At the DFT-r2SCAN level, an O atom (bonded to 2 In and 1 Zn; 3.13 Å from the defect) at an O vacancy holding one H (charge -1; as H on metal; the missing O was bonded to 2 In and 1 Zn; nearest metals In at 1.6 Å, In at 1.8 Å, Zn at 2.2 Å, Zn at 2.6 Å and In at 3.4 Å) in a-InGaZnO4 at a low density of 5.24 g/cm³ (remark: not checked against measurements; a learned potential made the glass; metals trap two of the electrons, and in HSE06 such forms are almost never as stable as charge +1; without the cell's charged background, about 0.2 eV higher per unit of positive charge; with the core hole its sign may differ) shows an initial-state O 1s binding-energy shift (relative to its element's mean in the defect-free film) of -0.30 eV and an initial-state O 1s binding-energy shift (relative to the same atom without the defect) of 0.20 eV.
At the r2SCAN+rVV10 level, the reaction SiH2Cl2(g) → SiH2Cl* + Cl* (dissociative adsorption; the two halves go to facing atoms of two dimer rows) at whichever two nearby dimer atoms give the lowest path (bare Ge and bare Ge) on clean strained-Ge (001) surface (2×1, +1.5% in-plane strain) (2.64 nm² surface cell) (remark: not checked against measurements) shows an adsorption energy before reaction (negative if bound) of -0.55 eV, a reaction energy (from the separated reactants to the product) of -1.20 eV and a reaction energy (from the separated reactants to the product, at the best site found) of -1.56 eV.
According to r2SCAN-D4//ωB97X-D3(BJ), the gas-phase abstraction Ni(EtCp)2 + H → Ni(cyclo[C(CHCH3)CHCHCHCH])(EtCp) + H2 (remark: the same calculation in ωB97M-V missed its lab check on activation energies) has an activation enthalpy at 298 K (from separated reactants, doublet path) of -3.4 kJ/mol.
At the r2SCAN+rVV10 level, an Al atom (bonded to 2 C, and to O and Ru of the surface) of intact adsorbed AlHMe2 on O-precovered Ru(0001) (0.25 ML, hcp sites, 2×2) (surface coverage 0.99 nm⁻²) (remark: partly dissociated, with a bond stretched by over 18%; at best metastable, as a reacted form is lower) shows a bond length Al-C of 1.96 Å, a bond length Al-O (to the surface) of 1.87 Å, a bond length Al-Ru (to the surface) of 2.96 Å and a height above the adsorbate-free surface's top heavy atom of 1.3 Å.